DFT results

Crystal	Space group	Case	Theory	Remark	Result
alpha-quartz silica	P3221, #154	Br_O defect, net spin 0 μB at charge +1 and 1 μB at charge 0	HSE06 hybrid DFT	one vibration describes it poorly; from an extrapolated curve; such values missed their lab check	electron–phonon coupling strength (Huang–Rhys factor) in charge state 0, from the geometry of charge state +1 83
HfO2 (hafnium oxide)	Pca21, #29	V_Hf defect, net spin 0 μB at charge 0 and 1 μB at charge -1	HISS	the same atoms are lower as another defect; a lower electronic state was found; one vibration describes it poorly; such values missed their lab check	electron–phonon coupling strength (Huang–Rhys factor) in charge state 0, from the geometry of charge state -1 34; effective phonon energy ħΩ in charge state 0, along the 0/-1 configuration coordinate 92 meV; electron–phonon coupling strength (Huang–Rhys factor) in charge state -1, from the geometry of charge state 0 130; effective phonon energy ħΩ in charge state -1, along the 0/-1 configuration coordinate 33 meV
β-Si3N4	P63/m	O on N's site, on the N site with 3 Si neighbours at a mean 1.73 Å, net spin 0 μB at charge +1 and 1 μB at charge 0	HISS	one charge is never the lowest (negative U); one vibration describes it poorly; from an extrapolated curve; such values missed their lab check	electron–phonon coupling strength (Huang–Rhys factor) in charge state 0, from the geometry of charge state +1 73
sapphire (alumina)	-	Os_Al defect, net spin 1 μB at charge -2 and 0 μB at charge -3	DD-r2SCAN	one charge is never the lowest (negative U); a lower electronic state was found; one vibration describes it poorly; such values missed their lab check	electron–phonon coupling strength (Huang–Rhys factor) in charge state -2, from the geometry of charge state -3 71; effective phonon energy ħΩ in charge state -2, along the -2/-3 configuration coordinate 40 meV; electron–phonon coupling strength (Huang–Rhys factor) in charge state -3, from the geometry of charge state -2 58; effective phonon energy ħΩ in charge state -3, along the -2/-3 configuration coordinate 49 meV
diamond cubic silicon	-	Be_i defect, net spin 0 μB at charge +2 and 1 μB at charge +1	DD-r2SCAN	one vibration describes it poorly; such values missed their lab check	electron–phonon coupling strength (Huang–Rhys factor) in charge state +2, from the geometry of charge state +1 4.0; effective phonon energy ħΩ in charge state +2, along the +2/+1 configuration coordinate 28 meV; electron–phonon coupling strength (Huang–Rhys factor) in charge state +1, from the geometry of charge state +2 1.8; effective phonon energy ħΩ in charge state +1, along the +2/+1 configuration coordinate 21 meV; photoluminescence linewidth at 0 K for recombination of a valence-band hole with the defect in charge state +1 0.02 eV